Compound, Space group, System, Method, Remark, Substitution energy [eV]
WO3, Pbcn, "Ru substituting for W, 1 in 8", DFT (r2SCAN), doubtful, 6.74
orthorhombic K2LiGaAs2, Cmce, "Pb on the Ga site, site fraction 1/4", PET-OMat-S (machine-learned potential), -, 1.19
tetragonal Hf2PdAg3, P4mm, "Au on the Pd site, site fraction 1/4", DFT (r2SCAN), -, 0.42
orthorhombic Al3NP2, Imm2, "Ge on the N site, site fraction 1/9", DFT-PBEsol, -, 3.91